DFT results

At the LDA against the same mixture relaxed again level, MgTiRh (P4/nmm) (compare: mixture) shows an E(compound) − E(competing-phase mixture) in DFT-LDA of -16 meV/atom.
According to LDA against the same mixture relaxed again, LaPdSb2 (P4/nmm) (compare: mixture) has an E(compound) − E(competing-phase mixture) in DFT-LDA of -19 meV/atom.
According to LDA against the same mixture relaxed again, Bi3Ca2Sr3 (P6_3/mcm) (compare: mixture) has an E(compound) − E(competing-phase mixture) in DFT-LDA of 4 meV/atom.
According to LDA against the same mixture relaxed again, CoMoB (Pnma) (compare: mixture) has an E(compound) − E(competing-phase mixture) in DFT-LDA of -58 meV/atom.
At the LDA against the same mixture relaxed again level, La2Pd2Ge (C2/c) (compare: mixture) shows an E(compound) − E(competing-phase mixture) in DFT-LDA of 28 meV/atom.
At the LDA against the same mixture relaxed again level, Sr4MoO6 (R-3c) (compare: mixture) shows an E(compound) − E(competing-phase mixture) in DFT-LDA of 66 meV/atom.
At the LDA against the same mixture relaxed again level, HfNb5C4 (C2/m) (compare: mixture) shows an E(compound) − E(competing-phase mixture) in DFT-LDA of 59 meV/atom.
At the LDA against the same mixture relaxed again level, RhCaSb (Pnma) (compare: mixture) shows an E(compound) − E(competing-phase mixture) in DFT-LDA of -2 meV/atom.
At the LDA against the same mixture relaxed again level, Ir4Cu3CaO12 (Im-3) (compare: mixture) shows an E(compound) − E(competing-phase mixture) in DFT-LDA of 58 meV/atom.
At the LDA against the same mixture relaxed again level, Sr4Pd5Zn3 (P-6m2) (compare: mixture) shows an E(compound) − E(competing-phase mixture) in DFT-LDA of 92 meV/atom.
At the LDA against the same mixture relaxed again level, Pd3Se4 (Fd-3m) (compare: mixture) shows an E(compound) − E(competing-phase mixture) in DFT-LDA of 21 meV/atom.
At the LDA against the same mixture relaxed again level, Zr4CoCu (P4/mcc) (compare: mixture) shows an E(compound) − E(competing-phase mixture) in DFT-LDA of -60 meV/atom.